Relaxed structures from a DFT study of an ordered monolayer of the phosphonic acid C6H7O3P (R-PO(OH)2 → RPO3H* + H*, R = phenyl, H* on a surface anion) on bare AlN(10-10)

They can include metastable forms, forms that only their symmetry keeps from distorting, and reference structures, such as a clean host or a free molecule. Many lattices were held, and may come from another functional. Learned potentials proposed many of the starting structures, and made any amorphous part.

A slab (24 Al, 12 C, 14 H, 24 N, 6 O and 2 P atoms), relaxed in rev-vdW-DF2 with the first 24 atoms held:
82
Lattice="8.2133 4.3864 0 -2.3426 4.3864 0 0 0 36" pbc="T T F"
N 0.482 2.393 1
N 3.22 3.856 1
N 5.958 5.318 1
Al 1.306 0.851 1.201
Al 4.044 2.313 1.201
Al 6.782 3.775 1.201
Al -1.162 2.178 1.763
Al 1.576 3.64 1.763
N -2.057 3.853 1.84
Al 4.313 5.102 1.763
N 0.681 5.315 1.84
N 3.419 6.777 1.84
N -0.898 1.683 3.64
N 1.839 3.146 3.64
N 4.577 4.608 3.64
Al -0.01 0.019 3.68
Al 2.728 1.481 3.68
Al 5.466 2.944 3.68
Al 0.197 2.927 4.512
Al 2.935 4.389 4.512
N -0.699 4.605 4.535
Al 5.672 5.851 4.512
N 2.039 6.067 4.535
N 4.776 7.529 4.535
Al 1.368 0.745 6.347
N 0.465 2.415 6.328
Al 6.835 3.667 6.346
N 3.204 3.88 6.337
N 5.948 5.345 6.325
Al 4.102 2.202 6.355
Al -1.176 2.201 7.231
Al 1.552 3.667 7.227
N -2.071 3.878 7.247
Al 4.298 5.14 7.216
N 3.408 6.811 7.248
N 0.662 5.34 7.251
Al -0.011 0.025 9.033
N 1.754 3.067 9.023
N 4.674 4.639 9.006
N 7.311 6.065 9.041
Al 0.47 5.859 9.088
Al 3.081 7.268 9.085
H 2.217 3.847 9.528
H 3.761 4.689 9.5
N -0.697 4.577 9.903
N 2.048 6.066 9.938
N 4.794 7.517 9.907
Al 0.146 2.905 9.976
Al 5.704 5.874 9.962
H -0.824 4.901 10.877
H 4.611 7.825 10.876
O 0.279 2.362 11.685
O 5.996 5.371 11.652
Al 2.017 6.058 11.772
O 1.86 4.226 12.097
O 4.506 3.459 12.306
O 2.593 1.766 12.365
P 1.499 2.83 12.542
O 3.716 5.908 12.489
P 4.86 4.893 12.613
C 1.159 2.836 14.308
C 5.373 5 14.331
H 5.746 7.133 14.256
H 0.807 0.701 14.43
H 1.519 4.958 14.507
H 5.042 2.901 14.709
C 5.679 6.248 14.896
C 0.932 1.632 14.992
C 1.343 4.02 15.036
C 5.272 3.871 15.155
C 5.864 6.361 16.271
C 0.899 1.618 16.384
C 1.316 4 16.431
C 5.454 3.992 16.534
H 6.1 7.333 16.708
H 0.725 0.68 16.914
H 1.466 4.928 16.987
C 1.1 2.798 17.106
C 5.743 5.237 17.093
H 5.372 3.106 17.169
H 1.086 2.778 18.199
H 5.882 5.333 18.173

A slab (24 Al, 12 C, 14 H, 24 N, 6 O and 2 P atoms), relaxed in rev-vdW-DF2 with the first 24 atoms held:
82
Lattice="8.2133 4.3864 0 -2.3426 4.3864 0 0 0 36" pbc="T T F"
N 0.482 2.393 1
N 3.22 3.856 1
N 5.958 5.318 1
Al 1.306 0.851 1.201
Al 4.044 2.313 1.201
Al 6.782 3.775 1.201
Al -1.162 2.178 1.763
Al 1.576 3.64 1.763
N -2.057 3.853 1.84
Al 4.313 5.102 1.763
N 0.681 5.315 1.84
N 3.419 6.777 1.84
N -0.898 1.683 3.64
N 1.839 3.146 3.64
N 4.577 4.608 3.64
Al -0.01 0.019 3.68
Al 2.728 1.481 3.68
Al 5.466 2.944 3.68
Al 0.197 2.927 4.512
Al 2.935 4.389 4.512
N -0.699 4.605 4.535
Al 5.672 5.851 4.512
N 2.039 6.067 4.535
N 4.776 7.529 4.535
Al 1.366 0.746 6.346
N 0.457 2.414 6.335
Al 6.839 3.663 6.348
N 3.2 3.877 6.325
N 5.956 5.345 6.331
Al 4.102 2.204 6.352
Al 1.549 3.674 7.212
N -2.066 3.88 7.248
Al 4.298 5.133 7.2
N 3.409 6.801 7.242
N 0.66 5.346 7.254
Al 7.036 6.583 7.262
Al -0.009 0.017 9.036
N 1.757 3.089 9.004
N 4.672 4.607 8.964
Al 0.455 5.876 9.085
N 7.315 6.061 9.106
Al 3.103 7.257 9.083
H 2.223 3.875 9.496
H 3.784 4.628 9.495
N -0.704 4.605 9.91
N 2.034 6.078 9.949
N 4.814 7.488 9.87
Al 0.165 2.94 9.987
Al 5.664 5.821 9.988
H -0.888 4.876 10.893
H 4.81 7.779 10.872
O 5.492 5.266 11.647
O 0.537 2.744 11.714
Al 2.045 6.05 11.756
O 2.396 4.392 12.348
O 2.756 1.891 12.479
O 3.057 7.258 12.52
O 7.566 4.202 12.607
P 1.738 3.033 12.653
P 6.067 4.268 12.717
H 6.023 6.903 13.959
H 0.617 0.932 14.318
C 5.465 4.837 14.313
C 1.189 3.026 14.353
H 1.662 5.113 14.675
C 5.617 6.183 14.674
C 0.72 1.834 14.929
H 4.775 2.887 14.938
C 1.286 4.193 15.124
C 4.896 3.934 15.223
C 5.205 6.611 15.936
H 5.309 7.664 16.206
C 0.358 1.825 16.275
C 0.913 4.173 16.467
C 4.494 4.367 16.487
H -0.018 0.906 16.729
C 4.65 5.708 16.845
C 0.452 2.989 17.043
H 0.983 5.088 17.06
H 4.044 3.657 17.186
H 4.323 6.055 17.83
H 0.154 2.972 18.095

A slab (24 Al, 12 C, 14 H, 24 N, 6 O and 2 P atoms), relaxed in rev-vdW-DF2 with the first 24 atoms held:
82
Lattice="-7.8182 1.4622 0 -0.3952 -5.8486 0 0 0 36" pbc="T T F"
N -2.651 -4.917 1
N -7.731 -1.993 1
N -4.993 -0.531 1
Al -6.907 -3.536 1.201
Al -4.17 -2.074 1.201
Al -1.432 -0.612 1.201
Al -1.557 -3.671 1.763
N -5.19 -3.458 1.84
N -2.452 -1.996 1.84
Al -6.638 -0.746 1.763
Al -3.9 0.716 1.763
N -7.532 0.928 1.84
N -1.293 -4.165 3.64
N -6.374 -1.241 3.64
N -3.636 0.221 3.64
Al -0.405 -5.829 3.68
Al -5.485 -2.905 3.68
Al -2.747 -1.443 3.68
Al -2.936 -4.384 4.512
N -6.57 -4.168 4.535
Al -0.198 -2.921 4.512
N -3.832 -2.706 4.535
N -1.094 -1.244 4.535
Al -5.279 0.003 4.512
N -2.662 -4.892 6.34
Al -6.853 -3.642 6.343
Al -4.111 -2.182 6.339
N -7.75 -1.967 6.331
Al -1.374 -0.719 6.346
N -5.004 -0.505 6.329
Al -4.307 -5.112 7.245
N -5.201 -3.436 7.231
N -2.468 -1.971 7.244
Al -6.653 -0.716 7.224
Al -1.567 -3.65 7.256
N -7.55 0.964 7.255
Al -5.485 -2.896 9.018
Al -2.751 -1.432 9.038
N -6.372 -1.239 9.007
Al -0.41 -5.827 9.067
N -1.291 -4.164 9.082
N -3.637 0.228 9.066
N -6.552 -4.177 9.873
N -3.83 -2.702 9.872
Al -7.991 -1.45 9.948
N -1.088 -1.277 9.873
Al -5.293 0 9.94
Al -2.951 -4.361 9.971
H -6.568 -3.902 10.878
H -4.009 -2.485 10.875
H -1.319 -1.146 10.888
O -5.346 -0.474 11.635
O -2.816 -4.635 11.691
O -7.575 -1.717 11.663
O -5.479 -2.945 12.318
H -0.376 -4.618 12.374
P -6.139 -1.6 12.376
O -2.27 -1.219 12.517
O -0.673 -5.542 12.615
P -1.878 0.203 12.75
H -3.391 -3.068 13.639
H -5.371 0.855 13.788
C -6.431 -1.02 14.043
C -2.696 -4.99 14.362
C -3.207 -3.693 14.514
C -5.909 0.204 14.482
H -7.552 -2.799 14.594
C -7.151 -1.839 14.928
H -1.644 -0.95 15.363
C -2.049 0.058 15.488
C -3.484 -3.209 15.795
C -6.097 0.594 15.81
H -3.901 -2.204 15.911
H -6.074 -4.307 16.154
C -7.352 -1.432 16.246
C -6.818 -0.218 16.688
C -2.713 -5.293 16.763
C -3.236 -4.004 16.916
H -7.931 -2.066 16.923
H -2.123 -0.069 17.64
H -6.969 0.101 17.724
H -3.456 -3.62 17.916

A slab (16 Al, 6 C, 7 H, 16 N, 3 O and 1 P atoms), relaxed in rev-vdW-DF2 with the first 16 atoms held:
49
Lattice="-5.0804 2.9243 0 -0.3952 -5.8486 0 0 0 36" pbc="T T F"
N -4.994 -0.531 1
N -2.256 0.931 1
Al -4.17 -2.074 1.201
Al -1.432 -0.612 1.201
Al -1.557 -3.671 1.763
N -2.452 -1.996 1.84
Al -3.9 0.716 1.763
N -4.794 2.39 1.84
N -1.293 -4.165 3.64
N -3.636 0.221 3.64
Al -0.405 -5.829 3.68
Al -2.747 -1.443 3.68
Al -2.936 -4.384 4.512
Al -0.198 -2.921 4.512
N -3.832 -2.706 4.535
N -1.094 -1.244 4.535
Al -4.113 -2.18 6.344
Al -1.375 -0.718 6.345
N -5.01 -0.507 6.332
N -2.267 0.958 6.333
N -2.461 -1.978 7.239
Al -3.917 0.745 7.226
Al -1.566 -3.655 7.255
N -4.815 2.429 7.259
Al -2.75 -1.436 9.024
N -3.638 0.225 9.005
Al -0.408 -5.82 9.069
N -1.296 -4.16 9.088
N -3.819 -2.716 9.894
N -1.093 -1.26 9.895
Al -5.26 0.015 9.958
Al -2.562 1.455 9.956
H -3.848 -2.413 10.891
H -1.321 -1.068 10.893
O -4.82 -0.273 11.634
O -2.562 0.93 11.631
O -2.734 -1.494 12.392
P -3.427 -0.162 12.377
H -2.907 -3.578 13.738
C -3.805 0.543 13.979
C -3.207 1.742 14.395
H -5.219 -1.028 14.471
C -4.739 -0.104 14.804
C -3.94 -3.562 15.636
H -3.485 -2.619 15.95
C -5.071 0.449 16.04
C -4.474 1.643 16.457
H -0.727 -2.976 16.675
H -4.746 2.082 17.42

A slab (16 Al, 6 C, 7 H, 16 N, 3 O and 1 P atoms), relaxed in rev-vdW-DF2 with the first 16 atoms held:
49
Lattice="5.4756 2.9243 0 -2.3426 4.3864 0 0 0 36" pbc="T T F"
N 0.482 2.393 1
N 3.22 3.856 1
Al 1.306 0.851 1.201
Al 4.044 2.313 1.201
Al -1.162 2.178 1.763
Al 1.576 3.64 1.763
N -2.057 3.853 1.84
N 0.681 5.315 1.84
N -0.898 1.683 3.64
N 1.839 3.146 3.64
Al -0.01 0.019 3.68
Al 2.728 1.481 3.68
Al 0.197 2.927 4.512
Al 2.935 4.389 4.512
N -0.699 4.605 4.535
N 2.039 6.067 4.535
Al 1.369 0.746 6.343
Al 4.095 2.202 6.343
N 0.477 2.424 6.332
N 3.197 3.876 6.333
Al -1.174 2.2 7.219
N -2.069 3.876 7.223
Al 1.562 3.664 7.263
N 0.664 5.346 7.268
Al -0.011 0.021 9.011
N -0.895 1.681 9.003
Al 2.723 1.493 9.075
N 1.834 3.154 9.095
N -0.698 4.588 9.886
N 2.053 6.055 9.885
Al 0.171 2.917 9.957
Al 2.958 4.405 9.956
H -0.96 4.761 10.882
H 2.056 6.369 10.882
O 0.163 2.425 11.65
O 3.379 4.132 11.641
O 3.141 7.281 12.289
P -0.689 1.3 12.359
H 0.032 3.746 13.823
C 4.463 4.79 14.026
H 3.34 2.998 14.506
C -0.552 3.105 14.487
C 3.693 3.97 14.865
C -0.873 3.528 15.777
H -0.531 4.505 16.127
C 3.371 4.4 16.151
C 3.822 5.643 16.606
H 2.759 3.766 16.798
H 3.556 5.987 17.608

A slab (16 Al, 6 C, 7 H, 16 N, 3 O and 1 P atoms), relaxed in rev-vdW-DF2 with the first 16 atoms held:
49
Lattice="-5.0804 2.9243 0 -0.3952 -5.8486 0 0 0 36" pbc="T T F"
N -4.994 -0.531 1
N -2.256 0.931 1
Al -4.17 -2.074 1.201
Al -1.432 -0.612 1.201
Al -1.557 -3.671 1.763
N -2.452 -1.996 1.84
Al -3.9 0.716 1.763
N -4.794 2.39 1.84
N -1.293 -4.165 3.64
N -3.636 0.221 3.64
Al -0.405 -5.829 3.68
Al -2.747 -1.443 3.68
Al -2.936 -4.384 4.512
Al -0.198 -2.921 4.512
N -3.832 -2.706 4.535
N -1.094 -1.244 4.535
Al -4.113 -2.181 6.344
Al -1.375 -0.719 6.344
N -5.005 -0.504 6.333
N -2.273 0.956 6.332
Al -1.574 -3.64 7.226
N -4.804 2.408 7.238
N -2.472 -1.958 7.259
Al -3.909 0.731 7.256
Al -0.409 -5.823 9.021
N -1.296 -4.162 9.005
Al -2.752 -1.434 9.069
N -3.639 0.226 9.09
N -3.832 -2.723 9.892
N -1.081 -1.255 9.893
Al -2.917 -4.371 9.959
Al -0.22 -2.932 9.959
H -4.07 -2.537 10.89
H -1.101 -0.954 10.892
O -2.478 -4.646 11.639
O -5.312 -0.532 11.635
P -1.081 -4.566 12.377
O -5.064 2.882 12.379
H -2.407 -2.12 13.238
C -1.426 -3.901 14.004
C -2.09 -2.671 14.129
H -0.51 -5.561 15.034
C -1.026 -4.604 15.147
C -2.349 -2.145 15.392
H -2.864 -1.186 15.485
C -1.288 -4.072 16.412
C -1.946 -2.846 16.534
H -0.975 -4.618 17.305
H -2.148 -2.43 17.524

A slab (40 Al, 12 C, 14 H, 40 N, 6 O and 2 P atoms), relaxed in rev-vdW-DF2 with the first 40 atoms held:
114
Lattice="-13.2937 -1.4621 0 -0.3952 -5.8486 0 0 0 36" pbc="T T F"
N -5.389 -6.379 1
N -13.207 -4.917 1
N -2.651 -4.917 1
N -10.469 -3.455 1
N -7.731 -1.993 1
Al -12.383 -6.46 1.201
Al -9.645 -4.998 1.201
Al -6.907 -3.536 1.201
Al -4.17 -2.074 1.201
Al -1.432 -0.612 1.201
N -10.665 -6.383 1.84
Al -4.295 -5.133 1.763
N -7.927 -4.92 1.84
Al -12.113 -3.671 1.763
Al -1.557 -3.671 1.763
N -5.19 -3.458 1.84
Al -9.376 -2.209 1.763
N -13.008 -1.996 1.84
N -2.452 -1.996 1.84
Al -6.638 -0.747 1.763
N -4.031 -5.627 3.64
N -11.849 -4.165 3.64
N -1.293 -4.165 3.64
N -9.112 -2.703 3.64
N -6.374 -1.241 3.64
Al -10.961 -5.829 3.68
Al -0.405 -5.829 3.68
Al -8.223 -4.367 3.68
Al -5.485 -2.905 3.68
Al -2.747 -1.443 3.68
N -12.045 -7.092 4.535
Al -5.674 -5.846 4.512
N -9.308 -5.63 4.535
Al -2.936 -4.384 4.512
N -6.57 -4.168 4.535
Al -10.754 -2.921 4.512
Al -0.198 -2.921 4.512
N -3.832 -2.706 4.535
Al -8.017 -1.459 4.512
N -1.094 -1.244 4.535
N -5.406 -6.361 6.332
Al -9.582 -5.093 6.342
N -2.671 -4.91 6.321
Al -6.852 -3.639 6.344
N -10.475 -3.414 6.326
Al -4.118 -2.186 6.344
N -7.739 -1.963 6.332
Al -1.373 -0.736 6.341
Al -12.318 -6.573 6.361
N -13.218 -4.892 6.352
N -10.671 -6.322 7.24
Al -4.315 -5.114 7.222
N -7.934 -4.892 7.243
Al -1.579 -3.681 7.218
Al -12.102 -3.631 7.236
Al -9.392 -2.156 7.237
N -13.041 -1.979 7.248
N -2.461 -1.997 7.241
Al -7.047 -6.572 7.254
N -5.205 -3.432 7.257
N -4.022 -5.649 9.003
Al -8.24 -4.342 9.029
N -9.114 -2.678 9.017
Al -2.746 -1.46 9.024
Al -10.969 -5.832 9.083
N -1.329 -4.221 9.058
N -11.803 -4.115 9.077
Al -5.498 -2.903 9.06
Al -13.249 -1.473 9.091
N -6.369 -1.242 9.082
Al -13.467 -4.435 9.737
N -12.066 -7.021 9.89
N -9.283 -5.634 9.885
Al -2.978 -4.408 9.948
N -6.561 -4.197 9.891
N -3.823 -2.733 9.889
N -1.064 -1.346 9.924
Al -5.654 -5.846 9.951
Al -10.763 -2.761 10.001
Al -8.035 -1.454 9.952
H -9.345 -5.333 10.879
H -6.793 -4.005 10.89
H -3.876 -2.433 10.883
H -1.318 -1.155 10.92
O -5.169 -6.173 11.61
O -2.944 -4.91 11.633
O -10.274 -3.201 11.65
O -8.015 -1.996 11.625
P -3.793 -6.022 12.372
O -8.171 -4.421 12.388
P -8.87 -3.092 12.373
O -2.657 -1.482 12.399
H -8.348 -6.491 13.699
H -2.979 -3.574 13.796
C -4.23 -5.339 13.968
C -9.184 -2.405 14
C -3.679 -4.133 14.422
C -8.584 -1.201 14.395
H -5.224 -1.105 14.387
H -10.502 -4.028 14.574
C -5.17 -6.026 14.753
C -10.03 -3.093 14.884
C -9.223 -6.544 15.675
C -4.061 -3.627 15.666
H -8.762 -5.6 15.973
C -5.545 -5.513 15.992
H -3.637 -2.683 16.016
C -10.271 -2.579 16.157
C -4.99 -4.314 16.45
H -6.281 -6.047 16.598
C -9.668 -1.38 16.554
H -10.937 -3.111 16.84
H -5.29 -3.909 17.42
H -10.257 -6.824 17.55

A slab (40 Al, 12 C, 14 H, 40 N, 6 O and 2 P atoms), relaxed in rev-vdW-DF2 with the first 40 atoms held:
114
Lattice="-1.9475 10.235 0 -7.8182 1.4622 0 0 0 36" pbc="T T F"
N -2.256 0.931 1
N -7.336 3.856 1
N -4.598 5.318 1
N -1.861 6.78 1
N -6.941 9.704 1
Al -6.512 2.313 1.201
Al -3.774 3.775 1.201
Al -1.037 5.237 1.201
Al -6.117 8.161 1.201
Al -3.379 9.623 1.201
Al -1.162 2.178 1.763
N -4.794 2.39 1.84
N -2.057 3.852 1.84
Al -6.243 5.102 1.763
Al -3.505 6.564 1.763
N -7.137 6.777 1.84
N -4.399 8.239 1.84
Al -8.585 9.489 1.763
Al -5.847 10.951 1.763
N -9.48 11.163 1.84
N -0.898 1.683 3.64
N -5.979 4.608 3.64
N -3.241 6.07 3.64
N -8.321 8.994 3.64
N -5.583 10.456 3.64
Al -0.01 0.019 3.68
Al -5.09 2.944 3.68
Al -2.352 4.406 3.68
Al -7.433 7.33 3.68
Al -4.695 8.792 3.68
Al -2.541 1.465 4.512
N -6.175 1.681 4.535
N -3.437 3.143 4.535
Al -7.621 4.389 4.512
Al -4.884 5.851 4.512
N -8.517 6.067 4.535
Al -2.146 7.314 4.512
N -5.78 7.529 4.535
N -3.042 8.991 4.535
Al -7.226 10.238 4.512
N -2.261 0.961 6.325
Al -6.446 2.209 6.348
Al -3.727 3.67 6.349
N -7.335 3.883 6.335
Al -0.984 5.121 6.34
N -4.625 5.34 6.335
N -1.885 6.794 6.323
Al -3.317 9.517 6.338
N -6.951 9.731 6.348
Al -6.057 8.042 6.356
Al -3.892 0.752 7.226
Al -1.163 2.206 7.223
N -2.077 3.871 7.236
Al -3.536 6.594 7.233
N -7.171 6.796 7.239
N -4.403 8.283 7.227
Al -8.614 9.49 7.213
N -9.479 11.179 7.235
N -4.812 2.421 7.288
Al -6.254 5.13 7.275
Al -7.815 1.465 9.023
N -0.862 1.669 9.004
Al -2.378 4.422 9.022
N -3.276 6.073 9.018
N -8.365 8.966 9.047
Al -5.082 2.966 9.11
N -5.979 4.62 9.119
Al -7.402 7.319 9.069
Al -4.71 8.752 9.059
N -5.533 10.474 9.053
Al -7.202 10.191 9.73
N -6.125 1.592 9.937
N -3.403 3.111 9.908
N -8.53 6.051 9.875
Al -2.196 7.289 9.949
N -5.819 7.593 9.876
N -3.026 8.974 9.874
Al -2.479 1.478 9.954
Al -7.647 4.396 9.953
Al -4.937 5.991 10.004
H -6.417 1.76 10.928
H -3.396 3.444 10.899
H -0.934 4.783 10.874
H -3.098 9.261 10.869
O -2.055 1.125 11.633
O -7.637 3.85 11.627
O -2.166 6.793 11.64
O -4.434 5.613 11.66
O -2.348 4.335 12.316
P -0.656 1.278 12.364
P -3.024 5.675 12.363
O -9.68 11.664 12.361
H -2.62 8.3 13.656
H -7.195 4.809 13.95
C -1.005 1.923 13.997
C -3.313 6.275 14.026
H -2.715 0.63 14.313
C -3.048 7.605 14.384
C -8.013 4.391 14.541
C -2.075 1.406 14.741
H -4.022 4.339 14.692
C -3.844 5.382 14.97
C -3.323 8.035 15.684
C -8.273 4.875 15.823
C -2.33 1.894 16.022
H -3.11 9.07 15.964
H -7.648 5.669 16.237
C -4.126 5.824 16.261
H -3.169 1.495 16.598
C -1.521 2.898 16.563
C -3.867 7.151 16.618
H -4.541 5.128 16.994
H -1.731 3.288 17.561
H -4.087 7.496 17.631

A slab (40 Al, 12 C, 14 H, 40 N, 6 O and 2 P atoms), relaxed in rev-vdW-DF2 with the first 40 atoms held:
114
Lattice="-13.2937 -1.4621 0 -0.3952 -5.8486 0 0 0 36" pbc="T T F"
N -5.389 -6.379 1
N -13.207 -4.917 1
N -2.651 -4.917 1
N -10.469 -3.455 1
N -7.731 -1.993 1
Al -12.383 -6.46 1.201
Al -9.645 -4.998 1.201
Al -6.907 -3.536 1.201
Al -4.17 -2.074 1.201
Al -1.432 -0.612 1.201
N -10.665 -6.383 1.84
Al -4.295 -5.133 1.763
N -7.927 -4.92 1.84
Al -12.113 -3.671 1.763
Al -1.557 -3.671 1.763
N -5.19 -3.458 1.84
Al -9.376 -2.209 1.763
N -13.008 -1.996 1.84
N -2.452 -1.996 1.84
Al -6.638 -0.747 1.763
N -4.031 -5.627 3.64
N -11.849 -4.165 3.64
N -1.293 -4.165 3.64
N -9.112 -2.703 3.64
N -6.374 -1.241 3.64
Al -10.961 -5.829 3.68
Al -0.405 -5.829 3.68
Al -8.223 -4.367 3.68
Al -5.485 -2.905 3.68
Al -2.747 -1.443 3.68
N -12.045 -7.092 4.535
Al -5.674 -5.846 4.512
N -9.308 -5.63 4.535
Al -2.936 -4.384 4.512
N -6.57 -4.168 4.535
Al -10.754 -2.921 4.512
Al -0.198 -2.921 4.512
N -3.832 -2.706 4.535
Al -8.017 -1.459 4.512
N -1.094 -1.244 4.535
N -5.407 -6.362 6.332
Al -9.583 -5.093 6.341
N -2.67 -4.911 6.321
Al -6.852 -3.639 6.344
N -10.475 -3.414 6.326
Al -4.118 -2.186 6.344
N -7.739 -1.963 6.332
Al -1.373 -0.736 6.341
Al -12.318 -6.573 6.362
N -13.218 -4.892 6.352
N -10.671 -6.322 7.24
Al -4.315 -5.113 7.222
N -7.934 -4.893 7.24
Al -1.58 -3.681 7.22
Al -12.102 -3.63 7.237
Al -9.392 -2.156 7.238
N -13.041 -1.978 7.249
N -2.461 -1.997 7.24
Al -7.047 -6.573 7.254
N -5.205 -3.432 7.257
N -4.022 -5.649 9.002
Al -8.24 -4.343 9.026
N -9.115 -2.68 9.017
Al -2.746 -1.46 9.022
Al -10.969 -5.832 9.083
N -1.331 -4.221 9.061
N -11.804 -4.115 9.078
Al -5.499 -2.903 9.06
Al -13.249 -1.472 9.093
N -6.37 -1.243 9.083
Al -13.469 -4.433 9.738
N -12.065 -7.02 9.892
Al -5.655 -5.847 9.95
N -9.282 -5.635 9.881
N -6.56 -4.198 9.888
N -3.823 -2.732 9.886
N -1.065 -1.344 9.924
Al -2.98 -4.409 9.953
Al -10.763 -2.761 10
Al -8.036 -1.456 9.955
H -9.328 -5.332 10.876
H -6.803 -4.015 10.886
H -3.867 -2.43 10.88
H -1.323 -1.161 10.92
O -5.171 -6.171 11.61
O -2.967 -4.904 11.641
O -8.033 -1.996 11.629
O -10.282 -3.191 11.656
P -3.791 -6.041 12.37
O -8.166 -4.44 12.351
P -8.87 -3.115 12.366
O -2.648 -1.494 12.381
H -10.388 -6.451 13.34
H -4.888 -3.481 13.258
C -4.228 -5.418 13.99
C -9.146 -2.48 14.019
C -4.792 -4.14 14.126
C -9.709 -1.208 14.205
H -8.306 -4.227 14.964
H -3.261 -1.395 14.988
C -4.099 -6.252 15.108
C -8.756 -3.245 15.126
C -5.233 -3.704 15.374
C -10.284 -6.559 15.494
H -5.681 -2.713 15.474
H -10.719 -5.567 15.637
C -4.544 -5.811 16.355
C -8.937 -2.74 16.415
C -5.114 -4.543 16.486
C -9.501 -1.475 16.598
H -4.053 -0.615 17.226
H -8.632 -3.336 17.279
H -5.468 -4.202 17.463
H -9.641 -1.08 17.607

A slab (40 Al, 12 C, 14 H, 40 N, 6 O and 2 P atoms), relaxed in rev-vdW-DF2 with the first 40 atoms held:
114
Lattice="-13.2937 -1.4621 0 -0.3952 -5.8486 0 0 0 36" pbc="T T F"
N -5.389 -6.379 1
N -13.207 -4.917 1
N -2.651 -4.917 1
N -10.469 -3.455 1
N -7.731 -1.993 1
Al -12.383 -6.46 1.201
Al -9.645 -4.998 1.201
Al -6.907 -3.536 1.201
Al -4.17 -2.074 1.201
Al -1.432 -0.612 1.201
N -10.665 -6.383 1.84
Al -4.295 -5.133 1.763
N -7.927 -4.92 1.84
Al -12.113 -3.671 1.763
Al -1.557 -3.671 1.763
N -5.19 -3.458 1.84
Al -9.376 -2.209 1.763
N -13.008 -1.996 1.84
N -2.452 -1.996 1.84
Al -6.638 -0.747 1.763
N -4.031 -5.627 3.64
N -11.849 -4.165 3.64
N -1.293 -4.165 3.64
N -9.112 -2.703 3.64
N -6.374 -1.241 3.64
Al -10.961 -5.829 3.68
Al -0.405 -5.829 3.68
Al -8.223 -4.367 3.68
Al -5.485 -2.905 3.68
Al -2.747 -1.443 3.68
N -12.045 -7.092 4.535
Al -5.674 -5.846 4.512
N -9.308 -5.63 4.535
Al -2.936 -4.384 4.512
N -6.57 -4.168 4.535
Al -10.754 -2.921 4.512
Al -0.198 -2.921 4.512
N -3.832 -2.706 4.535
Al -8.017 -1.459 4.512
N -1.094 -1.244 4.535
Al -12.328 -6.565 6.345
N -5.399 -6.358 6.325
N -13.228 -4.893 6.328
N -2.658 -4.891 6.327
Al -6.853 -3.638 6.345
N -10.478 -3.442 6.326
Al -4.104 -2.182 6.343
Al -1.373 -0.723 6.343
Al -9.584 -5.121 6.361
N -7.749 -1.961 6.351
Al -7.036 -6.556 7.228
N -10.692 -6.37 7.247
Al -4.304 -5.105 7.212
Al -12.126 -3.649 7.225
N -5.203 -3.426 7.24
Al -9.411 -2.196 7.24
N -13.027 -1.966 7.245
N -7.926 -4.881 7.259
Al -1.565 -3.655 7.25
N -2.461 -1.975 7.254
Al -0.394 -5.832 9.047
N -4.034 -5.617 8.991
N -11.853 -4.158 8.998
Al -5.477 -2.928 9.04
Al -2.748 -1.424 9.045
Al -10.941 -5.812 9.081
Al -8.248 -4.399 9.103
N -1.294 -4.17 9.076
N -9.126 -2.73 9.086
N -6.353 -1.258 9.07
Al -8.09 -1.344 9.702
N -12.035 -7.114 9.905
Al -5.64 -5.854 9.945
N -9.308 -5.645 9.887
Al -13.47 -4.382 9.941
Al -2.946 -4.396 9.947
N -6.554 -4.191 9.917
N -3.82 -2.713 9.894
N -1.091 -1.254 9.907
Al -10.781 -2.964 9.995
H -12.22 -6.836 10.889
H -6.576 -3.944 10.928
H -4.012 -2.462 10.884
H -1.179 -0.967 10.904
O -5.177 -6.24 11.605
O -2.977 -4.96 11.613
O -12.998 -4.731 11.591
O -10.819 -3.44 11.69
P -4.321 -5.173 12.435
P -12.164 -3.711 12.498
O -5.088 -3.894 12.594
H -10.186 -5.825 12.805
O -12.935 -2.472 12.803
C -10.739 -5.742 13.746
H -4.927 -1.704 13.836
C -3.789 -6.018 13.919
C -11.7 -4.731 13.897
H -2.085 -4.7 14.196
C -4.078 -1.3 14.389
C -2.651 -5.546 14.593
H -9.364 -1.582 14.669
C -10.498 -6.634 14.79
C -12.408 -4.609 15.099
H -13.158 -3.82 15.199
C -3.63 -1.947 15.541
C -1.822 -0.346 15.747
H -4.149 -2.842 15.891
C -11.209 -6.517 15.987
C -12.156 -5.501 16.143
C -2.51 -1.466 16.223
H -1.319 -5.838 16.257
H -10.629 -1.374 16.799
H -12.707 -5.407 17.082
H -2.16 -1.981 17.122
